Calculated properties

* Tb4MgAs4Te [I-4]: DFT (r2SCAN) density 7.16 g/cm³, energy above competing phases 52 meV/atom, states at Fermi level 0.05 per eV per atom
* In4O6F [P-43m]: r2SCAN+rVV10, from the Fermi surface mean plasma frequency 2.25 eV
* Ga3PTe3 [Cc]: DFT (r2SCAN) density 5.27 g/cm³, cohesive energy 3.08 eV/atom
* MgAl2TiN4 [Pc]: DFT (r2SCAN) computed band gap 3.54 eV